Calculations on the aqueous complexation reaction Cr(HO2)2(H2O)4⁺ + HO2⁻ = Cr(HO2)3(H2O)3⁰ + H2O (ligand, in any protonation state: peroxide) with ωB97M-V/C-PCM//B3LYP-D4 with no outer waters (remark: the same calculation in ωB97M-V/SMD missed its lab check) yield a decadic logarithm of the complexation constant at 25 °C of 20.9.